Q: What does transition-state theory on rev-vdW-DF2//r2SCAN+rVV10 give for the etch step (*Ge)2(*GeF)SiF + HF(g) → (*Ge)(*GeF)SiF2 + *GeH (HF breaking the Si-Ge back bond; Ge in place of three of the site's Si neighbours) on (2×1)-reconstructed Si(100) surface with each dimer atom capped by a single F (1.18 nm² surface cell) (remark: r2SCAN+rVV10 missed its lab check on barriers)?
A: The log base 10 of the number of barrier crossings per second per open site from the gas at 25 °C and 1 Torr is -13.9, the log base 10 of the number of barrier crossings per second per open site from the gas at 250 °C and 1 Torr is -6.7, the log base 10 of the number of barrier crossings per second per open site from the gas at 600 °C and 1 Torr is -2.8, the log10 of the elementary-step rate constant in s⁻¹ from the adsorbed state at T = 25 °C is -9.8, the log10 of the elementary-step rate constant in s⁻¹ from the adsorbed state at T = 250 °C is -0.6 and the log10 of the elementary-step rate constant in s⁻¹ from the adsorbed state at T = 600 °C is 4.3.

Task: estimate the transition-state theory on HSE06-D3(BJ)//r2SCAN+rVV10 result for the etch step (*O)SiF3 + CHF3(g) → *OCHF2 + SiF4(g) (CHF3 breaking the last Si-O back bond; once the site has reacted with 2 HF) on α-cristobalite SiO2(101) with 4.9 single silanols per nm² (1.63 nm² cell) (remark: r2SCAN+rVV10 missed its lab check on barriers).
Answer: log base 10 of the number of barrier crossings per second per open site from the gas at 25 °C and 1 Torr -42.7, log base 10 of the number of barrier crossings per second per open site from the gas at 250 °C and 1 Torr -24.5, log base 10 of the number of barrier crossings per second per open site from the gas at 600 °C and 1 Torr -14.6, log10 of the elementary-step rate constant in s⁻¹ from the adsorbed state at T = 25 °C -36.5, log10 of the elementary-step rate constant in s⁻¹ from the adsorbed state at T = 250 °C -16.6 and log10 of the elementary-step rate constant in s⁻¹ from the adsorbed state at T = 600 °C -6.0

Task: estimate the transition-state theory on RPBE//r2SCAN+rVV10 result for the reaction Si2H6(g) → Si2H5* + H* (dissociative adsorption) at the two atoms of one dimer (bare Ge and bare Ge) on clean Si(001)-2×1, with its top three layers of Ge (2.36 nm² cell) (remark: r2SCAN+rVV10 missed its lab check on barriers).
Answer: decadic logarithm of the rate per available site in 1/s, from the gas phase over the barrier, at 1 Torr and 400 °C -5.0, decadic logarithm of the rate per available site in 1/s, from the gas phase over the barrier, at 1 Torr and 600 °C -3.5, decadic logarithm of the rate per available site in 1/s, from the gas phase over the barrier, at 1 Torr and 800 °C -2.4 and decadic logarithm of the rate per available site in 1/s, from the gas phase over the barrier, at 1 Torr and 1000 °C -1.7

Q: What does transition-state theory on HSE06-D3(BJ)//r2SCAN+rVV10 give for the reaction Si2H6(g) → SiH3* + SiH3* (dissociative adsorption; SiH3 goes to the Si atom and SiH3 to the C atom) at the two atoms of one dimer (bare Si and bare C) on otherwise H-terminated Si(001)-(2×1) (2.36 nm² surface cell) (remark: r2SCAN+rVV10 missed its lab check on barriers)?
A: The decadic logarithm of the rate per available site in 1/s, from the gas phase over the barrier, at 1 Torr and 400 °C is 3.1, the decadic logarithm of the rate per available site in 1/s, from the gas phase over the barrier, at 1 Torr and 600 °C is 2.8, the decadic logarithm of the rate per available site in 1/s, from the gas phase over the barrier, at 1 Torr and 800 °C is 2.6, the decadic logarithm of the rate per available site in 1/s, from the gas phase over the barrier, at 1 Torr and 1000 °C is 2.5, the log10 k_ads→TS (k in s⁻¹) at 400 °C is 9.0 and the log10 k_ads→TS (k in s⁻¹) at 600 °C is 9.6.